Simulation summary

orthorhombic strontium calcium gallium silicide (SrCa2Ga2Si2) [Immm] by r²SCAN => volume 24.6 A^3/atom
tetragonal La3YAg4 intermetallic [P4/mmm] by r²SCAN => computed energy band gap 0.00 eV
BaAgO2 [P4/mmm] by r²SCAN => mean Ag Bader volume 17.9 Å3, mean Ba Bader volume 22.6 Å3, mean O Bader volume 13.3 Å3
orthorhombic Zn2GaAl5 intermetallic [Cmcm] by r²SCAN => real permittivity ε′ at 633 nm -24, ε″(633 nm) 32